First-principles data

Q: What does HSE06 on r2SCAN geometries give for an O atom (bonded to 2 Ga and 2 Zn; 3.54 Å from the defect) at interstitial H (charge +1; as a hydroxyl; nearest metals Zn at 2.3 Å, Ga at 2.5 Å, In at 2.6 Å, In at 3.4 Å and In at 3.4 Å) in non-crystalline In–Ga–Zn oxide with [In]:[Ga]:[Zn] = 4:1:1 (remark: such values missed their lab check; a learned potential made the glass; includes a lasting rearrangement of the glass)?
A: The quadrupole coupling C_Q of ¹⁷O is -4.09 MHz.

Task: estimate the LAK on r2SCAN geometries result for an O atom (bonded to 1 Ga and 3 Zn; 2.86 Å from the defect) at interstitial H (charge -1; as H on metal; nearest metals Zn at 1.6 Å, Ga at 1.8 Å, Ga at 2.9 Å, Zn at 3.1 Å and Zn at 3.2 Å) in a-GaZnO (Ga:Zn = 2:1) (remark: such values missed their lab check; a learned potential made the glass; usually not the lowest form at this charge).
Answer: quadrupole coupling C_Q of ¹⁷O -1.48 MHz